Crystal & Symmetry & Method & Remark & Result \\
\hline
HgNa$_{2}$S$_{2}$Se$_{2}$Si & Fmm2 & r²SCAN & without LO-TO splitting & maximum zone-center phonon frequency (no LO-TO splitting) 495 cm^-1 \\
AsN$_{3}$Zn$_{2}$ & Cmc2$_{1}$ & DFT-LDA & - & average high-frequency dielectric constant 6.230; orientationally averaged refractive index in the long-wavelength limit 2.496 \\